Simulation summary

Within rev-vdW-DF2//r2SCAN+rVV10, the etch step (*O)3SiF + CHF3(g) → (*O)2SiF2 + *OCHF2 (CHF3 breaking the Si-O back bond) on (101) surface of α-cristobalite SiO2 with a single-silanol density of 4.9 nm⁻² (1.63 nm² cell) (remark: r2SCAN+rVV10 missed its lab check on barriers) is found to have an activation energy from the adsorbed state of 2.73 eV, a relative TS energy (separated reactants = 0) of 2.41 eV, a reverse activation barrier of 1.92 eV and a largest energy rise from any state to a later one on the reaction profile (overall barrier) of 2.73 eV.